Computed values

- CoNi [C2/m], (001) slab, 15.1 Å film: DFT-r2SCAN work function φ 4.82 eV
- SrMg2Pt [R3m], (11-20) surface, 11.5 Å film: DFT-r2SCAN calculated band gap E$_{g}$ 0.00 eV
- Nb2Ir2In [P4/mbm], (101) surface, 9.6 Å film: DFT-PBEsol density of states within about 0.2 eV of the Fermi energy 0.739 states/eV per atom
- Hf10VSnSb4 [C2], P substituting for Sb, 1 in 8: DFT-PBEsol density of states within about 0.4 eV of the Fermi energy 0.801 states/eV per atom
- SrPd$_{2}$Ga [R-3m], neutral vacant Sr site (VSr) (16-fold site), 48-atom cell, from the pure elements: PET-OMAD-S (machine-learned potential) defect formation enthalpy ΔH$_{f}$ 1.59 eV
- Zr5TaSb2 [C2/c], neutral Ta-on-Zr antisite (6-fold site), 32-atom cell, from the pure elements: r²SCAN+SOC (remark: doubtful: it includes the strain energy of another functional's geometry) defect formation enthalpy ΔH$_{f}$ 1.03 eV
- ordered ZnS$_{0.4}$Te$_{0.6}$ [I-4m2], Ga substituting for Zn (GaZn) (next to 4 S), 1 in 15: DFT-HSE06 (remark: doubtful: it includes the strain energy of another functional's geometry) substitution energy 1.72 eV
- Ca$_{2}$LaCu [P4mm], (110) slab, 7.6 Å film: DFT-HSE06 (remark: doubtful: it includes the strain energy of another functional's geometry) surface energy per unit area 0.57 J/m2
- KZrF$_{5}$ [Immm], (001) slab, 4.6 Å film: DFT (LDA) ionization potential 8.93 eV
- SrLaAgSTe$_{2}$ [Cmcm]: r²SCAN+D3(BJ)-ATM calculated band gap E$_{g}$ 1.30 eV
- NbNi$_{4}$ [Imma], (100) slab, 7.6 Å film: r²SCAN+rVV10 work function φ 4.81 eV
- Ba$_{3}$CaFe$_{2}$O$_{9}$ [P-3m1], Cu substituting for Fe (CuFe), 1 in 6: DFT-r2SCAN calculated widest gap in the density of states around E$_{F}$ 0.786 eV, calculated highest occupied to lowest unoccupied eigenvalue gap 0.284 eV